Calculated properties

According to G0W0@r2SCAN + r2SCAN+rVV10 relaxation energies, a hydrogen dopant on an antimony site (H_{Sb}) in ordered AlSb0.75As0.25 in P-43m (alloy with an ordered atomic arrangement) (remark: spin-orbit coupling matters here, and is left out; a charge may not be stable; not converged with the cell's size; not checked against measurements) has a trap level E_t − E_v (0/1−) of 1.45 eV and a trap level E_t − E_v (1−/2−) of 1.30 eV. According to DFT (r2SCAN), an O atom (bonded to 1 In, 1 Ga and 1 Zn; 3.53 Å from the defect) at an O vacancy holding one H (charge -1; as H on metal; the missing O was bonded to 2 Ga and 1 Zn; nearest metals Ga at 1.5 Å, Ga at 1.7 Å, Zn at 2.3 Å, Ga at 3.2 Å and Ga at 3.3 Å) in amorphous indium gallium zinc oxide with an atomic ratio of In:Ga:Zn = 1:3:2 (remark: not checked against measurements; a learned potential made the glass; metals trap two of the electrons, and in HSE06 such forms are almost never as stable as charge +1; without the cell's charged background, about 0.2 eV higher per unit of positive charge; with the core hole its sign may differ) has an initial-state oxygen 1s core-electron binding energy minus its mean value in the film without defects of -0.77 eV and an O 1s binding energy shift without final-state effects, relative to the same atom in the absence of the defect of 0.05 eV. At the r2SCAN+rVV10//rev-vdW-DF2 level, Pt(CO) adsorbed on Si-terminated PtSi(011) (axes b < a < c) with 12.7 Pt per nm² adsorbed beforehand (A = 1.58 nm²) (remark: the same calculation in rev-vdW-DF2 missed its lab check on clean surfaces; the surface itself rearranges; the layer rearranges into a lower form than its reference; the layer is metastable) shows an E_form using solid Pt and CH4, H2O and H2 gases as references of 1.24 eV and a ΔE_ads relative to the clean surface (positive = weaker adsorption) of -0.05 eV. According to PW6B95-D3(BJ)//ωB97X-D3(BJ), a gas-phase intermediate on the protolysis route from IrF5I + HI to IrF4I2 + HF (quartet state, no reacting bonds besides the old Ir-F and the new H-F) (remark: not checked against measurements; strong spin-orbit coupling is left out) has a ΔH_298 with respect to the isolated reactants of -94.5 kJ mol⁻¹. According to r2SCAN-D4/SMD//B3LYP-D4 with 12 explicit outer waters, the ligand substitution [Mn(H2O)6]³⁺ + HPO4²⁻ → [Mn(H2PO4)(OH)(H2O)4]⁺ + H2O in water (ligand, in any protonation state: phosphate) (remark: the same calculation in ωB97M-V/SMD missed its lab check; the method's mean absolute error on like measurements is 2.9 log units) has a lg K for complex formation at 25 °C of 9.4. According to HSEsol, hydrogen at an interstitial site adjacent to a nitrogen-on-oxygen antisite (H_{i}–N_{O}) in sinoite (Si2N2O) (lowest-energy configuration for each charge state) (remark: the pair may not be bound; not checked against measurements) has a trap level E_t − E_v (0/2−) of 5.52 eV, a ∂(ε(0/-2) − E_VBM)/∂P of 33 meV/GPa and a pressure coefficient of the (0/-2) transition level relative to the conduction band, as depth below the CBM of 26 meV/GPa. According to LAK + Landauer transport, substitutional Sn (on Ti) at the (113) twin interface in Strukturbericht C54 TiSi2 (1.4 solute atoms per nm², axes named a < b < c) (remark: the same calculation in r2SCAN missed its lab check on pure metals' clean boundaries; may not be converged) has a solute-induced increase in specific grain boundary resistance of 0.41 fΩ m², a resistance–area product (RA) of 2.07 fΩ m², a mean electron reflectivity of 55.6 % and a Landauer conductance divided by cross-sectional area of 0.2687 ×10¹⁵ S/m². At the LAK on r2SCAN geometries level, an In atom (bonded to 4 O at 2.03 to 2.14 Å) in amorphous indium zinc oxide with an atomic In:Zn ratio of 5:1 (pristine structure from quench run 5) (remark: such values missed their lab check, which had only other elements; a learned potential made the glass) shows an indium-115 quadrupolar coupling C_Q of 282 MHz. According to r2SCAN+rVV10, a gain peak (mostly the Si-H stretch of SiH bonded to three Mo) in the infrared difference spectrum (after less before, reacting groups only, field normal to the surface, 20 cm-1 line width) of the step Si2H6 → SiH3* + SiH3* on bare (110)-oriented Mo (simulation cell of 1.1 nm²) (remark: not checked against measurements; the product may have lower forms) has a ΔI_IR gained per cell (equal-height single line) of 68 km/mol. According to optB88-vdW on rev-vdW-DF2 geometries, an ordered monolayer of the amine C6H7N (R-NH2 → RNH2*, R = phenyl) on Ni(111) (clean surface) (areal density 3.21 nm⁻², 1-molecule supercell) (remark: this kind of calculation missed its lab check; such changes were mostly too negative; noisy by about 0.05 eV) has a work function difference (coated minus uncoated) of -1.99 eV. According to B3LYP-D4/C-PCM, HF2⁻-mediated Si–O bond scission in the SiO2 model cluster SiF3-OSiH3 in water (1 extra explicit H2O, etchant concentration 1 mol/L, stepwise via adduct) (remark: this method missed its lab check; with so few waters the barrier may be far off) has a ΔG at 25 °C from the lower to the upper of the two points defining the ωB97M-V barrier of 38.4 kJ mol⁻¹. At the rev-vdW-DF2//r2SCAN+rVV10 level, the reaction Ga* + Cl* + CH3COOH(g) → Ga(CH3COO)* + HCl(g) at a top Ga atom (originally bonded to 3 N and 2 Cl) on GaN(0001), with three Cl for every four top Ga atoms (1.05 nm² cell) (remark: not checked against measurements; the polar slab has an unscreened field) shows an energy change on ligand uptake of -0.63 eV. According to PBEsol on HSE06 geometries, a barium dopant on a zirconium site (Ba_{Zr}) in monoclinic ZrO2 in P21/c (charge -1, spin 1/2, about C1 symmetry, nucleus: Zr with 7 O at 2.02 to 2.35 Å, 2.14 Å from the atom with the most spin) (remark: this charge is never the stable one) has a ⁹¹Zr quadrupole coupling constant C_Q of -26.0 MHz and a Voronoi spin population of the atom of 0.005 electrons. At the DD-PBE0 on HSE06 geometries level, an indium-vacancy complex (Va_{Ge}–In_{Ge}) in Ge-I (at the measured lattice, charge -2, spin 1/2, about C2h symmetry, nucleus: Ge with 4 Ge at 2.45 to 2.48 Å, 4.16 Å from the atom with the most spin, mean of 4 alike) (remark: probably depends on the cell's size; sensitive to the k-mesh) shows a Voronoi spin population of the atom of 0.010 electrons. According to B2GP-PLYP-D3(BJ)//ωB97X-D3(BJ), the gas-phase dissociative ionization e⁻ + YH(NEtMe)2 → Y(NEtMe)2 + H⁺ + 2 e⁻ (remark: not checked against measurements) has a thermodynamic threshold energy at 0 K of 16.55 eV. At the r2SCAN+rVV10 level, a lone In atom on unsupported monolayer 1H-MoS2 with one S vacancy on the upper face, under 2% in-plane biaxial tension (remark: this method missed its lab check) shows a binding strength at the deepest site, measured from the isolated atom (positive if bound) of 2.75 eV, a ΔE at the most stable site vs. bulk In of -0.11 eV and a lowest-energy-site energy with respect to an adatom on the pristine monolayer of -1.03 eV. At the DLPNO-CCSD(T)/CBS//B3LYP-D4 plus ωB97M-V/SMD solvation level, Ge–H cleavage of GeF3-H by F⁻ (in water) (with 3 extra explicit water molecules and 1 M etchant, via an associative route) (remark: this method missed its lab check; ωB97M-V's barriers for Ge and SiGe are far above those from measured etch rates) shows a decadic logarithm of the Eyring–Polanyi rate per bond in s⁻¹ at 25 °C with etchant at 1 mol dm⁻³ of -7.3. According to DFT (r2SCAN), an In atom (bonded to 5 O; 3.56 Å from the defect) at an O vacancy holding one H (charge +1; as H on metal; the missing O was bonded to 3 In and 1 Ga; nearest metals Ga at 1.9 Å, In at 2.3 Å, In at 2.5 Å, In at 2.8 Å and In at 3.5 Å) in amorphous indium gallium zinc oxide with an atomic ratio of In:Ga:Zn = 10:1:1 (remark: not checked against measurements; a learned potential made the glass; without the cell's charged background, about 0.2 eV higher per unit of positive charge; with the core hole its sign may differ) has an initial-state indium 1s core-electron binding energy minus its mean value in the film without defects of -0.02 eV and an In 1s binding energy shift without final-state effects, relative to the same atom in the absence of the defect of 0.05 eV. At the DFT (r2SCAN) level, a Zn atom (bonded to 4 O; 3.62 Å from the defect) at an O vacancy with one H 3.4 Å away (charge -1; as H on metal; the missing O was bonded to 3 In and 1 Zn; the metals nearest to the vacant site are In at 1.7 Å, Zn at 2.0 Å, Zn at 2.2 Å, Zn at 2.7 Å and Zn at 3.0 Å) in amorphous In-Zn oxide (In:Zn = 1:3) (remark: such values missed their lab check; a learned potential made the glass; it may ionize in a larger cell; metals trap two of the electrons, and in HSE06 such forms are almost never as stable as charge +1) shows a zinc-67 quadrupolar coupling C_Q of 13.2 MHz and an EFG asymmetry parameter η of 0.79. At the LAK on r2SCAN+rVV10 geometries level, the 2H polytype of WSe2 (P63/mmc) with bromine replacing 6.25% of the selenium (2.0×10²¹ dopant atoms per cm³) (periodically doped bulk layered solid, neutral dopants, cell held at the pristine r2SCAN+rVV10 size and shape, no spin-orbit interaction) (remark: not checked against measurements) shows a M_tot per dopant of 0.87 μB, a spin magnetic moment at the Br site of 0.03 μB and a contribution of Br's neighbours to the magnetic moment of 0.91 μB. According to r2SCAN+rVV10, the band of the bend of OH bonded to two Hf (the higher in wavenumber of 2 such; 3 modes per cell) at the reacting site before the step O-H* + TiCl4 → O-TiCl3* + HCl on hydroxylated monoclinic HfO2(-111), with 2.3 terminal OH and 2.3 bridging OH per nm² (1.3 nm² cell) (remark: such values missed their lab check in r2SCAN+rVV10) has a harmonic vibrational frequency (intensity-weighted average) of 1082 1/cm and a harmonic wavenumber after deuteration (H → D) of 784 1/cm. According to ωB97X-D3(BJ), the gas-phase ligand-exchange reaction Rh(CH2CHCH2)(CO)2 + SiCl(CH3)3 → RhCl(CO)2 + Si(CH2CHCH2)(CH3)3 has an entropy of the singlet transition state for step 2 of 2 relative to the separated reactants at 298 K and 1 bar of -195.0 J/(mol K) and a zero-point correction to the barrier measured from the separated reactants for step 2 of 2 on the singlet pathway of 7.3 kJ mol⁻¹. At the hybrid DFT (HSE06) level, a vacant gallium site adjacent to a fluorine dopant on an oxygen site (Va_{Ga}–F_{O}) in beta-Ga2O3 in C2/m (4 O around the Ga site (mean 1.84 Å) and 3 Ga around the O site (mean 1.91 Å), M = 2 μ_B for charge 0, 1 μ_B for charge -1) (remark: such energies were too low in their lab check) shows an E_em for electron capture at q = 0 (vertical, if radiative) of 1.50 eV and an E_opt (vertical), electron photoionization to the conduction band from charge -1 of 4.03 eV. At the r2SCAN with semicore states level, an In atom (bonded to 5 O at 2.10 to 2.22 Å) (the lower in coupling of 2 such) in amorphous indium zinc oxide with an atomic In:Zn ratio of 1:1 (pristine structure from quench run 7) (remark: such values missed their lab check, which had only other elements; a learned potential made the glass; the sign means little, as η is near 1) shows an indium-115 quadrupolar coupling C_Q of 200 MHz. According to PBEsol ΔSCF on r2SCAN+rVV10 geometries, a C atom (in C11H10Co2O5; bonded to O and Co, and to Cu of the surface; C-O 1.17 Å, C-Co 1.84 Å, C-surface Cu 2.05 Å; one of 2 alike) of the adsorbed product of the step CCTBA → CO* + C11H10Co2O5* (CCTBA dissociates at its Co-C bond) on adsorbate-free Cu (111) facet (coverage = 1.14/nm2) (remark: not checked against measurements; the product may have lower forms) has a core-level C 1s binding-energy shift (relative to C bonded to O and Co in gaseous CCTBA, a mean over 6 such atoms, after adding the adsorbate-free surface's work function) of -2.17 eV. At the r2SCAN-D4/SMD//B3LYP-D4 level, the hydrolytic splitting of the Ge–Ge bond of the Ge model cluster Ge(GeH3)2(OH)-GeH3 in water with the help of H3PO4 (direct mechanism with no adduct intermediate, 3 additional explicit waters, etchant concentration 1 mol/L) (remark: this method missed its lab check; the change with temperature is unreliable; ωB97M-V's barriers for Ge and SiGe are far above those from measured etch rates) shows a decadic logarithm of the Eyring–Polanyi rate per bond in s⁻¹ at 80 °C with etchant at 1 mol dm⁻³ of -9.5 and a decadic logarithm of the Eyring–Polanyi rate per bond in s⁻¹ at 160 °C with etchant at 1 mol dm⁻³ of -7.2. According to r2SCAN-D4/SMD//B3LYP-D4, aqueous-phase scission of the hafnium–oxygen bond in Hf(OH)3-OHf(OH)3 (a molecular model for HfO2) by H2O2 (whose oxygen–oxygen bond stays intact) (extra explicit waters: 3, etchant: 1 M, path: new group binds to the metal first) (remark: this method missed its lab check; includes the metal's uptake of water; the metal may hold too few waters; forms with a further bridge, which can be much lower, were left out) has a Gibbs free energy of the reactant complex relative to the separated reactants at 25 °C of -81.8 kJ mol⁻¹, a ΔG‡(TS1) vs. separated reactants (Hf–O formation, 25 °C) of -75.3 kJ mol⁻¹, a ΔG(INT1) at 25 °C relative to separated reactants (scissile bond intact, incoming non-water ligand coordinated to the metal) of -97.4 kJ mol⁻¹, a relative Gibbs energy ΔG of INT2 (bond uncleaved, incoming non-water group bound to the metal, 25 °C, separated reactants as zero) of -121.8 kJ mol⁻¹, a free energy of intermediate 3 with respect to the isolated reactants at 25 °C (bond not yet cleaved, metal bearing a new group other than water) of -121.2 kJ mol⁻¹ and a G(TS4) − G(separated reactants) for Hf-O cleavage at 25 °C of -71.4 kJ mol⁻¹. At the PBEsol ΔSCF on r2SCAN+rVV10 geometries level, a surface Ru atom (bonded to 9 Ru, and to C and O of the adsorbate; 1.2 Å below the adsorbate-free surface's top heavy atom; one of 3 alike) beside intact adsorbed Co(CO)3(NO) on (2×2)-O_hcp/Ru(0001) at θ_O = 0.25 (coverage = 0.99/nm2) (remark: its lab check passed, but had no case like this) shows a Ru 3d5/2 binding energy (referenced to the Fermi level, calibrated to one measured line) of 279.82 eV and a XPS chemical shift of Ru 3d5/2 from the substrate component of -0.17 eV. According to RPBE, diffusion of nitrogen-site fluorine via nitrogen vacancies in B1 ZrN (path: the lowest for long-range travel) (remark: not checked against measurements) has a migration barrier of 2.27 eV, an activation volume for migration (positive when the barrier increases with pressure) of 6.7 Å³, a minimum ∂E_m/∂ε_biax over orientations, (001) plane, tensile strain positive of -213 meV/%, a biaxial strain sensitivity of the activation energy for migration, (001) plane, tension positive, signed maximum over orientations of -103 meV/%, a min. dE_m/dε over orientations (uniaxial stress ∥ [100], tensile ε > 0) of -106 meV/% and a highest change in migration barrier per unit tensile strain over all orientations, uniaxial stress along [100] of -16 meV/%. At the r2SCAN+rVV10//rev-vdW-DF2 level, the reaction IrCp(CO)2* + O* → Ir(cyclo[CCHCHCHCH])(CO)2* + OH* on Ir(111) precovered with 7.4 O per nm² (A = 1.61 nm²) (remark: the same calculation in rev-vdW-DF2 missed its lab check on clean surfaces' barriers) shows an E_TS − E_IS, with the reactants adsorbed separately as the initial state of 1.79 eV. At the LAK on r2SCAN geometries level, an O atom (bonded to 1 In, 1 Ga and 1 Zn; 3.48 Å from the defect) at an O vacancy with one H 4.0 Å away (charge -1; as H on metal; the missing O was bonded to 2 In and 1 Ga; the metals nearest to the vacant site are Zn at 1.7 Å, In at 2.0 Å, In at 2.5 Å, Zn at 3.0 Å and Ga at 3.5 Å) in amorphous InGaZnO4 cooled from the melt at 270 K/ps (remark: such values missed their lab check; a learned potential made the glass; it may ionize in a larger cell; metals trap two of the electrons, and in HSE06 such forms are almost never as stable as charge +1; the sign means little, as η is near 1) shows a ¹⁷O quadrupolar coupling constant C_Q of 3.59 MHz. At the DFT (r2SCAN) level, interstitial Li in Pb2ZrTiO6 in R3m shows a Bader charge of the Li atom in charge state +1 of 0.87 e.